{"compound": "HfSi2N4", "space_group": "R-3m", "method": "HSE06+D3", "calculated minimum direct energy gap [eV]": 3.41, "mass per unit volume [g cm⁻³]": 6.57}